First-principles data

When a (010)-oriented surface of Y3Co2Sn3 (space group No. 12) (6.5 Å film) is calculated with DFT-PBEsol, the electronic density of states near the Fermi level (within about 0.2 eV) is 0.974 states/eV per atom.
We ran DFT (LDA) on a (100)-oriented surface of Mo2Sb3 (space group No. 12) (11.8 Å film) and found that its electronic density of states near the Fermi level (within about 0.2 eV) is 0.542 states/eV per atom.
When a (001)-oriented surface of ordered Ta0.5Nb0.5C (space group No. 141) (4.4 Å film) is calculated with hybrid DFT (HSE06), the electronic density of states near the Fermi level (within about 0.2 eV) is 0.267 states/eV per atom.
When 6R-CaSi2 (space group R-3m) is calculated with DFT (r2SCAN), the electronic density of states near the Fermi level (within about 0.2 eV) is 0.147 states/eV per atom.
When a (100) film of IrB (about 8 Å thick) is calculated with DFT (r2SCAN) (remark: doubtful), the electronic density of states near the Fermi level (within about 0.2 eV) is 0.454 states/eV per atom.
When a (101)-oriented surface of Ca5Ag (space group No. 123) (11.0 Å film) is calculated with GAM, the electronic density of states near the Fermi level (within about 0.2 eV) is 1.265 states/eV per atom.
We ran DFT-PBEsol on a (10-10)-oriented surface of Fe3In (space group No. 194) (9.3 Å film) and found that its electronic density of states near the Fermi level (within about 0.2 eV) is 0.839 states/eV per atom, its spin polarization P close to the Fermi level is -34.92 % and its maximum atom-resolved spin moment is 2.420 μ_B.
We ran hybrid DFT (HSE06) on the (10-10) surface of Hf6Sb2As (space group P-62m) (12.9 Å film) (remark: doubtful: the cells may differ in a second way, such as a distortion that only some of them made, so their differences needn't come from the stated change) and found that its electronic density of states near the Fermi level (within about 0.2 eV) is 0.430 states/eV per atom.
We ran rev-vdW-DF2 on PdSn4 (space group No. 125) and found that its electronic density of states near the Fermi level (within about 0.2 eV) is 0.469 states/eV per atom.
We ran DFT-PBEsol on a slab cut parallel to the (110) plane of V4WRu (about 8 Å thick) and found that its electronic density of states near the Fermi level (within about 0.2 eV) is 1.019 states/eV per atom.
We ran DFT (r2SCAN) on TiNbC2 (space group No. 123) and found that its electronic density of states near the Fermi level (within about 0.2 eV) is 0.306 states/eV per atom and its avg. Fermi velocity v_F is 6.748 10⁵ m/s.
When a (110) film of Ti2ZnGe3 (about 8 Å thick (on the ordered crystal's own axes), with Mn for the outermost Ti) is calculated with DFT-PBEsol, the electronic density of states near the Fermi level (within about 0.2 eV) is 0.578 states/eV per atom, the spin polarization P close to the Fermi level is -8.95 % and the maximum atom-resolved spin moment is 2.847 μ_B.
We ran DFT-PBEsol on BaAg2VS4 (space group No. 23) and found that its electronic density of states near the Fermi level (within about 0.2 eV) is 0.439 states/eV per atom, its spin polarization P close to the Fermi level is 97.66 %, its shear modulus (VRH average) is 12.78 GPa, its Hill Young's modulus E_H is 35.11 GPa, its maximum atom-resolved spin moment is 0.907 μ_B and its Poisson's ratio from the Hill-averaged bulk and shear moduli is 0.374.
When a (100)-oriented surface of BaAu3Si (space group No. 107) (4.7 Å film) is calculated with HSEsol+SOC, the electronic density of states near the Fermi level (within about 0.2 eV) is 0.468 states/eV per atom.
When the (001) surface of TaNb5Ru6 (space group Immm) (12.6 Å film) is calculated with DFT (r2SCAN), the electronic density of states near the Fermi level (within about 0.2 eV) is 0.827 states/eV per atom.
We ran DFT-PBEsol on a (11-20)-oriented surface of V4C2PS (space group No. 187) (6.1 Å film) and found that its electronic density of states near the Fermi level (within about 0.2 eV) is 0.935 states/eV per atom.
When a (10-10)-oriented surface of Ni2AgIn (space group No. 164) (14.6 Å film) is calculated with hybrid DFT (HSE06), the electronic density of states near the Fermi level (within about 0.2 eV) is 0.348 states/eV per atom.
When the (110) surface of Pt3Cu2 (space group P4/m) (12.9 Å film) is calculated with DFT (r2SCAN), the electronic density of states near the Fermi level (within about 0.2 eV) is 0.899 states/eV per atom.
When a (10-11)-oriented surface of tin sesquiselenide (Sn2Se3) (space group No. 167) (8.7 Å film) is calculated with DFT-PBEsol, the electronic density of states near the Fermi level (within about 0.2 eV) is 0.471 states/eV per atom.
When a (001)-oriented surface of CrPd4 (space group No. 87) (7.7 Å film) is calculated with hybrid DFT (HSE06) (remark: not the ground state), the electronic density of states near the Fermi level (within about 0.2 eV) is 0.385 states/eV per atom, the spin polarization P close to the Fermi level is 52.84 % and the maximum atom-resolved spin moment is 3.828 μ_B.
When a 2D form of Hf3SSe2Te3 (space group No. 146) (2 layers) is calculated with DFT-PBEsol, the electronic density of states near the Fermi level (within about 0.2 eV) is 0.228 states/eV per atom.
When a (010)-oriented surface of Nb5V (space group No. 12) (13.6 Å film) is calculated with HSE12s, the electronic density of states near the Fermi level (within about 0.2 eV) is 1.162 states/eV per atom.
We ran DFT-PBEsol on a (11-20)-oriented surface of YHfN2 (space group No. 166) (4.9 Å film) and found that its electronic density of states near the Fermi level (within about 0.2 eV) is 0.540 states/eV per atom.
We ran HISS on the (11-20) surface of BaNiCu2 (space group R-3m) (6.2 Å film) and found that its electronic density of states near the Fermi level (within about 0.2 eV) is 0.453 states/eV per atom.